First-principles data

According to HISS, V_O near the Al<sub>2</sub>O<sub>3</sub>/Ge(001) interface (0.4 Å into amorphous Al<sub>2</sub>O<sub>3</sub> from interface 1, the upper Ge(001) face against Al<sub>2</sub>O<sub>3</sub>) (remark: one site in one model; a metastable level in HSE06; includes a wider rearrangement of the stack; the carrier is trapped on other atoms nearby; its rebonding leaves an atom further out short of a bond; the same calculation in HSE06 missed its lab check) has a transition level above valence band of Ge (-1/-2) of 0.79 eV.